Computed values

We ran RPBE on rescaled r2SCAN geometries on Cl trapped at a vacancy of Si in Mo3Si (Pm-3n) (remark: not checked against measurements) and found that its log₁₀(N_vac/N_host) for a trapped Cl fraction of 0.5 at T = 100 °C is -80.8, its log₁₀(N_vac/N_host) for a trapped Cl fraction of 0.5 at T = 400 °C is -45.5 and its log₁₀(N_vac/N_host) for a trapped Cl fraction of 0.5 at T = 800 °C is -29.1. We ran r2SCAN+rVV10 on rescaled r2SCAN geometries on one Cl atom captured by the Nb monovacancy in niobium diboride (NbB2) (P6/mmm) (remark: not checked against measurements; the real crystal is probably full of vacancies, unlike this ideal one; the small cell strains the interstitial, raising its energy) and found that its log₁₀(N_vac/N_host) for a trapped Cl fraction of 0.5 at T = 100 °C is -71.3, its log₁₀(N_vac/N_host) for a trapped Cl fraction of 0.5 at T = 400 °C is -40.1 and its log₁₀(N_vac/N_host) for a trapped Cl fraction of 0.5 at T = 800 °C is -25.6. We ran r2SCAN+rVV10 on rescaled r2SCAN geometries on one Cl atom captured by the Ti monovacancy in pentatitanium trisilicide (Ti5Si3) (P63/mcm) (the lowest of the inequivalent Ti sites) (remark: not checked against measurements; includes the vacancy's move to another kind of site; a site further from the vacancy may bind it more) and found that its log₁₀(N_vac/N_host) for a trapped Cl fraction of 0.5 at T = 100 °C is -1.3, its log₁₀(N_vac/N_host) for a trapped Cl fraction of 0.5 at T = 400 °C is -1.4 and its log₁₀(N_vac/N_host) for a trapped Cl fraction of 0.5 at T = 800 °C is -1.4. When Cl trapped at a vacancy of Ta in Ta2C (P-3m1) is calculated with PBEsol on rescaled r2SCAN geometries (remark: not checked against measurements; the lowest interstitial has a host atom off its site, which may take a high barrier to reach; in the undisturbed crystal it would dissolve less, bind to vacancies more strongly and perhaps move faster), the log₁₀(N_vac/N_host) for a trapped Cl fraction of 0.5 at T = 100 °C is -74.8, the log₁₀(N_vac/N_host) for a trapped Cl fraction of 0.5 at T = 400 °C is -41.4 and the log₁₀(N_vac/N_host) for a trapped Cl fraction of 0.5 at T = 800 °C is -25.8.